Calculated properties

## MoCr [Pm-3m]
PBE results
bulk elastic modulus: 257 GPa